r2SCAN gives a Ga atom (bonded to 4 O; 3.54 Å from the defect) at an O vacancy with one H 3.7 Å away (charge +1; as H on metal; the missing O was bonded to 3 In and 2 Zn; the metals nearest to the vacant site are Zn at 2.2 Å, In at 2.2 Å, In at 2.3 Å, In at 2.5 Å and Zn at 2.5 Å) in In-Ga-Zn oxide (amorphous, 2:1:3 metal atomic ratio) (remark: such values missed their lab check; a learned potential made the glass) a ⁷¹Ga C_Q of -18.5 MHz and an electric field gradient asymmetry parameter of 0.44.
r2SCAN predicts that a Ga atom (bonded to 5 O at 1.82 to 2.29 Å) in amorphous In-Ga oxide (In:Ga = 1:2) (defect-free, quenched sample 3) (remark: such values missed their lab check; a learned potential made the glass; the sign means little, as η is near 1) has a ⁷¹Ga C_Q of -23.4 MHz and an electric field gradient asymmetry parameter of 0.94.